compound, symmetry, system, method, result, expt.
Pt4GeSi, P4mm, -, DFT-LDA, density of states N(E) averaged over approximately E_F ± 0.2 eV 0.195 states/eV per atom, -
Al2AsIn4PSb4, #5, -, LAK, harmonic average of the effective mass of holes over crystal directions 0.134 m0, -
AsGa2InP2, #119, -, PET-OMat-S (machine-learned potential), min. optical phonon freq. at Γ (imag. as negative) 67.17 cm⁻¹, -
HNSr2, #164, constrained to the Ba2NH lattice, HSE, calculated band gap 2.41 eV, -
Cs3PS3, #160, "ε_[1-100] = +0.75%, uniaxial", MACE-MPA-0 (machine-learned potential), average volume per atom 36.0 Å³/atom, -
ilmenite-type NaNbO3, -, -, MN15-L, calculated band gap 4.79 eV, "NaNbO3 (orthorhombic perovskite, Pbcm): band gap 3.45 eV"
Ba2Cu2Rh, #166, -, PET-MAD-S 1.6 (machine-learned potential), average volume per atom 31.7 Å³/atom, -
Ag3Pt, #221, "ε_[001] = -1%, uniaxial", HSE, "density of states N(E) averaged over approximately E_F ± 0.2 eV 0.255 states/eV per atom; mean carrier speed at the Fermi energy 10.98 10⁵ m/s; strain energy per atom 0.155 meV atom⁻¹; uniaxial stress (+ tensile, − compressive) -0.448 GPa", -
Sc3BiAs4O16, P2, -, r²SCAN, mean bond length at the Bi site for 8-fold coordination 2.439 angstrom; mean bond length at the Sc site for 8-fold coordination 2.283 angstrom, -
Ge2PbSi, #25, -, PET-OMat-S (machine-learned potential), average volume per atom 27.3 Å³/atom, -
Ti3Cu2, I4/mmm, -, r²SCAN, heat of formation -0.08 eV atom⁻¹, -
Rb2SeO2F4, I4/mmm, -, GGA-PBEsol, Debye temperature derived from elastic moduli 187.2 K, -